First-principles data

- zinc-blende ZnS (space group F-43m), Cr on Zn's site, in its lowest form at each charge: DD-r²SCAN (remark: not checked against measurements) (+/0) defect level above the top of the valence band 1.07 eV, dε(+1/0)/dP, referenced to the VBM 2 meV/GPa, pressure coefficient of the energy separation from the (+1/0) level up to the CBM 59 meV/GPa [lab value: ZnS (phase not stated): defect level above the valence band 1.74 eV (for Cr, donor (0/+), substitutional on cation site)]
- zinc-blende gallium phosphide, interstitial Ru atom, most stable configuration on the diffusion path: r²SCAN (remark: not checked against measurements) relaxation volume of the defect with charge 0 8.8 Å³
- amorphous indium-gallium oxide (2:1 In:Ga), In atom (bonded to 6 O; 3.52 Å from the defect) at an O vacancy holding two H (charge 0; as two H on metals; the missing O was bonded to 2 In and 2 Ga; nearest metals Ga at 2.0 Å, Ga at 2.0 Å, In at 2.6 Å, In at 2.6 Å and Ga at 3.5 Å): r²SCAN (remark: such values missed their lab check, which had only other elements; a learned potential made the glass) indium-115 quadrupolar coupling C_Q -251 MHz, asymmetry parameter η of the electric field gradient tensor 0.61
- Bi3SbTe6 (space group R-3m), N on Te's site, an ordered alloy, on the 6c site with 3 Bi neighbours at a mean 3.07 Å: r²SCAN+rVV10 with HSE06 band edges (remark: a lower state may be missing; this method missed its lab check) highest thermodynamically stable charge state 0.00 e, minimum stable charge state -1 e
- IrO(cod)* to Ir(cod)* + O* conversion on the (100) surface of iridium, cod: 1,5-cyclooctadiene: harmonic transition-state theory on optB88-vdW//rev-vdW-DF2 (remark: the same calculation in rev-vdW-DF2 missed its lab check on barriers) log10 k_fwd (s⁻¹) at 200 °C 9.5, log10 k_fwd (s⁻¹) at 300 °C 10.2, log10 k_fwd (s⁻¹) at 400 °C 10.6, log₁₀(k_−1/s⁻¹), reverse step, per site with θ = 1 for each reacting adsorbate, T = 300 °C 5.6
- bare tetragonal SrTiO3(001), TiO2-ended, ordered monolayer of the sulfonic acid C6H6O3S (R-SO3H → RSO3* + H*, R = phenyl, H* on a surface anion), 4.95 molecules per nm², 3 per cell: rev-vdW-DF2 (remark: this kind of calculation missed its lab check; such tilts were far too large) mean chain tilt from the substrate normal 16 deg
- reaction SiH3CH3* → CH3* + SiH3* on Ni/Si-terminated NiSi(111) precovered with 1.9 dmap per nm², 1.54 nm² cell, dmap: 1-dimethylamino-2-propoxide: rev-vdW-DF2 (remark: not checked against measurements; an adsorbed state may be short-lived; the layer has a lower arrangement that the search missed) reaction energy for separately adsorbed reactants and products -1.18 eV
- rhombohedral Bi2Te3 (space group R-3m), Li on Bi's site: HSE (remark: this charge state isn't settled) d_min(Li–Te), q = 0 2.88 Å, Li dopant offset from the lattice site at q = 0 0.48 Å, d_min(Li–Te), q = -2 2.93 Å, Li dopant offset from the lattice site at q = -2 0.05 Å
- amorphous In2O3 capped with amorphous HfO2, In atom (bonded to 5 O at 2.13 to 2.23 Å; 4.7 Å from the defect's centre; 6.1 Å into the amorphous In2O3 from the other interface) at N on O's site with added H (charge +6; 4.6 Å into the amorphous In2O3 from the interface) in a stack: r²SCAN ΔSCF on HSE06 geometries (remark: atoms' shifts narrowly missed their lab check; one small model of the interface; includes a wider rearrangement of the stack; an unsure alignment; atoms move off their sites) In 3d CLS vs. the same atom with the defect absent 0.81 eV
- bare monoclinic ZrO2(-111), N atom (bonded to 2 C and Si) of intact adsorbed SiH(NMe2)3, coverage 0.75 per nm²: PBEsol ΔSCF on r²SCAN+rVV10 geometries (remark: its lab check passed, but had no case like this) N 1s BE (vs. E_vac of the adsorbate-free surface, one-point calibration to experiment) 403.19 eV
- bare InP(110), etch step *In + *PH2 + HBr(g) → *In-Br + PH3(g) (HBr turning PH2 into PH3; once the site has reacted with 2 HBr), 1.47 nm² cell: transition-state theory on ωB97M-V//r²SCAN+rVV10 (remark: not checked against measurements; a lower path may exist; the reference surface relaxed to a lower form) log10 of the rate per empty site in s⁻¹ for gas-phase reactant at 1 Torr crossing the barrier at 250 °C 4.7, log10 of the rate per empty site in s⁻¹ for gas-phase reactant at 1 Torr crossing the barrier at 600 °C 4.1, common logarithm of the elementary-step rate constant in s⁻¹ at 25 °C, referenced to the adsorbed state 10.2, common logarithm of the elementary-step rate constant in s⁻¹ at 250 °C, referenced to the adsorbed state 11.3, common logarithm of the elementary-step rate constant in s⁻¹ at 600 °C, referenced to the adsorbed state 11.8
- amorphous In-Ga-Zn-O (In:Ga:Zn = 3:1:2), Ga atom (bonded to 4 O; 3.55 Å from the defect) at an O vacancy with one H 4.4 Å away (charge -1; as H on metal; the missing O was bonded to 3 In; the metals nearest to the vacant site are In at 1.5 Å, In at 2.2 Å, Ga at 2.5 Å, In at 2.7 Å and In at 3.5 Å): LAK on r²SCAN geometries (remark: such values missed their lab check; a learned potential made the glass; it may ionize in a larger cell; metals trap two of the electrons, and in HSE06 such forms are almost never as stable as charge +1; includes a lasting rearrangement of the glass) NQCC C_Q for Ga-71 -10.8 MHz
- gas-phase dissociative ionization e⁻ + SbCl3(py) → SbCl2(py)⁺ + Cl + 2 e⁻, py: pyridine: CCSD(T)//ωB97X-D3(BJ) (remark: not checked against measurements) thermochemical onset at 0 K 9.38 eV
- Co(CH2CHCH2)(CO)3* → Co(CH2CHCH2)(CO)2* + CO* on Si-terminated CoSi2(111) with 5.4 CH3 nm⁻² preadsorbed, 1.49 nm² surface supercell: harmonic transition-state theory on RPBE//rev-vdW-DF2 (remark: the surface itself rearranges; only an estimate, as no saddle converged; may be too fast, as any rise to the separated fragments isn't counted; the reactant is unbound in this method, so this means little) log10 k_fwd (s⁻¹) at 200 °C 0.1, log10 k_fwd (s⁻¹) at 300 °C 2.4, log10 k_fwd (s⁻¹) at 400 °C 4.0
- TiC(100)-supported Sn_3 cluster (bare support), minimum-energy configuration found, non-reacted with the surface: GGA-PBEsol (remark: the same calculation in r2SCAN+rVV10 missed its lab check; the program warned about an electronic state) average energy per atom needed to remove all atoms of the cluster from the surface to vacuum as free atoms 3.87 eV
- diamond cubic silicon (space group Fd-3m), interstitial Rh atom, charge +1, spin 1, about Td symmetry, nucleus: Rh with 10 Si at 2.45 to 2.75 Å, part of the defect and with the most spin: PBEsol on HSE06 geometries (remark: transition-metal guests' couplings missed their lab check; not a gapped ground state in this method; the orbital term is left out, and may be large) isotropic hyperfine constant a_iso of rhodium-103 8.61 MHz, anisotropic ¹⁰³Rh hyperfine constant b (A∥ = a + 2b) 0.00 MHz
- 4H-SiC substrate with its polar faces covered by nitrided SiO2, C atom (bonded to 4 Si at 1.89 to 1.90 Å; 3.2 Å from the defect's centre; 3.2 Å into the 4H-SiC from the interface at the C face (000-1) of 4H-SiC) at interstitial H (charge +1; 2.3 Å into the 4H-SiC from the interface at the C face (000-1) of 4H-SiC) in a stack: PBEsol ΔSCF on HSE06 geometries (remark: atoms' shifts narrowly missed their lab check; one small model of the interface) C 1s CLS vs. the same atom with the defect absent 0.24 eV, initial-state contribution to the C 1s core-level shift relative to the same atom without the defect 0.27 eV, final-state (screening) contribution to the C 1s binding energy shift relative to the same atom in the defect-free structure -0.03 eV
- cubic vanadium (space group Im-3m), under uniaxial tension along [100], all other stress components relaxed: r²SCAN (remark: past the first instability in r2SCAN) ε_trans (⊥ load, ⊥ [010]) at ε_axial = +7.5% -2.4 %, ε_trans (⊥ load, ⊥ [010]) at ε_axial = +10% -3.1 %, ε_trans (⊥ load, ⊥ [010]) at ε_axial = +12.5% -3.8 %, ε_trans (⊥ load, ⊥ [010]) at ε_axial = +15% -4.5 %, ε_trans (⊥ load, ⊥ [010]) at ε_axial = +17.5% -5.2 %, ε_trans (⊥ load, ⊥ [010]) at ε_axial = +18.8% -5.6 %
- amorphous HfO2 with 6.7 OH per nm², then modified (OH replaced by F: 1.7 per nm²), recoil ejection of HfF from the surface, kick along the outward normal to the group HfF as a whole, which has 5 Hf-O bonds to the surface and whose Hf lies 3.22 Å below the highest atom, 1.19 nm² cell at 0 K, one trajectory after a recoil of 17.91 eV, the departing fragment being the kicked atoms with any ligands that hung on them, less any that have broken away: r²SCAN molecular dynamics (remark: may be off, as the trajectory didn't conserve energy well; a learned potential made the glass) Δz of the departing fragment at 133.3 fs 3.52 Å, Δz of the departing fragment at 164.43 fs 4.01 Å, Δz of the departing fragment at 198.84 fs 4.50 Å, Δz of the departing fragment at 236.04 fs 5.00 Å, Δz of the departing fragment at 272.04 fs 5.52 Å, Δz of the departing fragment at 305.04 fs 6.01 Å
- transition state for diffusion of F into the Al-terminated θ-CuAl2(001) surface, 1.4 F/nm², most stable surface site ↔ most stable subsurface site within the top 2.15 Å: rev-vdW-DF2 largest host-lattice atomic displacement u_max 0.81 Å, E_strain(host) 0.87 eV
- β-silicon nitride, interstitial Zn atom, charge state 0, orientational average: PBEsol (partly with r²SCAN force constants) + T-matrix and Boltzmann transport (remark: the same calculation in r2SCAN missed its lab check; this method makes the pure crystal's conductivity far too high; rough, as an atom is too loosely held to be harmonic) κ_ph (T = 300 K, n_def = 1 × 10¹⁷ cm⁻³) 163 W/(m·K), lattice thermal conductivity at room temperature for a defect concentration of 1 × 10¹⁸ cm⁻³ 161 W/(m·K), 300 K lattice thermal conductivity at a defect density of 1E19 cm-3 148 W/(m·K), κ_L at room temperature with 1 × 10²⁰ defects/cm³ 95.0 W/(m·K), phononic thermal conductivity at room temperature with 1 × 10²¹ defects per cubic centimetre 35.5 W/(m·K)
- amorphous indium-gallium oxide (1:2 In:Ga), O atom (bonded to 2 In and 2 Ga at 1.92 to 2.27 Å), no defects, quench #5: r²SCAN (remark: such values missed their lab check; a learned potential made the glass; the sign means little, as η is near 1) NQCC C_Q for ¹⁷O 1.17 MHz, asymmetry parameter η of the electric field gradient tensor 0.97
- Ti substituting for Si at the Σ11 (113)[1-10] symmetric tilt grain boundary in fluorite NiSi2, one solute atom per 0.72 nm²: RPBE (remark: not checked against measurements) energy change on moving the solute from a substitutional site in bulk NiSi2 to the most stable segregation site -1.12 eV
- HfN (space group Fm-3m), Ca on Hf's site: PBEsol on r²SCAN geometries (remark: not checked against measurements) solution energy of Ca relative to bulk Ca and bulk Hf 0.63 eV
- amorphous In-Ga-Zn-O (In:Ga:Zn = 1:1:2), Zn atom (neighbours O at 1.92, 1.96, 2.06 and 2.09 Å; nearest metal Zn at 2.95 Å; 2.49 Å from the defect) at interstitial H (charge +1; as a hydroxyl; nearest metals Zn at 2.4 Å, Zn at 2.4 Å, Zn at 2.5 Å, In at 2.7 Å and Zn at 2.8 Å): HSE06 ΔSCF on r²SCAN geometries (remark: not checked against measurements; a learned potential made the glass; includes a lasting rearrangement of the glass; without the cell's charged background, about 0.2 eV higher per unit of positive charge) Zn 2p BE shift vs. mean Zn BE of the defect-free film 0.09 eV
- clean (110)-oriented In0.5Ga0.5As surface, O atom (bonded to C) of intact adsorbed CO, surface coverage 0.69 nm⁻²: r²SCAN+rVV10 (remark: the alloy is an ordered stand-in) length of the O–C bond 1.13 Å, z coordinate relative to the highest non-hydrogen atom of the slab without adsorbate 2.2 Å
- cubic Y2O3 (space group Ia-3), Bi on Y's site, in its lowest form at each charge: DD-r²SCAN (remark: not checked against measurements) relaxation volume of the defect with charge 0 4.7 Å³, strain derivative of the formation energy in charge state 0 under tensile biaxial strain in the (001) plane -46 meV/%, strain derivative of the defect formation energy for uniaxial stress along [110] (tensile strain positive), charge state 0, minimum over defect orientations -21 meV/%, strain derivative of the defect formation energy for uniaxial stress along [110] (tensile strain positive), charge state 0, maximum over defect orientations -17 meV/%
- unsupported (100) nanosheet comprising 6 cationic layers of orthorhombic Pca21-HfO2, polar axis c, 1×2 cell, bare, 1 Be for Hf and 1 O vacancy per 51 Å² cell, dopants in the middle layers: r²SCAN on r²SCAN+rVV10 geometries (remark: not checked against measurements; the doped film is only metastable; includes a rearrangement of a face) E_sol per Be (wurtzite BeO → monoclinic HfO2) 2.124 eV per Be, doping-induced change in vacuum-level offset (absolute value) 0.16 eV
- reaction Cu(CH3CH(CH3)NC(CH2)NCH(CH3)CH3)* → Cu* + CH3CH(CH3)NC(CH2)NCH(CH3)CH3* on Al/Cu-terminated η2-CuAl(001) (axes b < c < a): rev-vdW-DF2 (remark: this method missed its lab check) intrinsic activation energy of the surface step, from the adsorbed reactant 0.97 eV
- 4H-silicon carbide, complex of substitutional Cl on the C site and substitutional As on the Si site, hk configuration, Si(h) and C(k) sites, total magnetic moment 1 μ_B for q = +3 and 0 μ_B for q = +2: HSE06 + one-dimensional multiphonon theory (remark: the pair isn't bound at some charges; the repulsion is overstated; such values missed their lab check badly, and real capture can be far faster) direct nonradiative multiphonon hole capture cross section at room temperature, initial charge state +2 7.4e-22 cm², direct nonradiative multiphonon hole capture cross section at T = 150 K, initial charge state +2 2.2e-23 cm², direct nonradiative multiphonon hole capture cross section at T = 450 K, initial charge state +2 4.2e-21 cm², direct multiphonon rate coefficient for hole capture at room temperature into the defect with initial charge q = +2 6.8e-15 cm³/s, activation energy of the hole capture cross section near 300 K for charge state +2 0.12 eV
- rhombohedral barium titanate, substitutional Er on the Ti site, growth conditions Δμ_Er = 0 eV and Δμ_Ti = 0 eV, measured from the elemental solids or gases: r²SCAN with HSE06 band edges (remark: the guest's 4f shell is frozen; not checked against measurements) E_form at the VBM (q = +1) 1.86 eV, E_form at the VBM (q = -1) 2.84 eV, formation energy with the Fermi level at midgap 0.86 eV
- amorphous SiO2 with one OH group per six Si atoms (Si36O75H6 model), reaction Si-OH + HBr → Si-Br + H2O of one molecule with one Si-OH bond, at one 1.61 Å bond picked for a low transition state, with the attacked Si bonded to 4 O, and the leaving O to 1 H and 1 Si at an angle of 125° to the bond, at the transition state: r²SCAN+rVV10 (remark: the glass is a bond-switching model; the highest of 2 saddles) Bader charge on the attacked Si atom 3.16 e, Bader charge on the leaving O atom -1.34 e, AIM charge on the bromine atom from the reactant molecule -0.67 e, atoms-in-molecules (AIM) net charge of the transferred hydrogen 0.65 e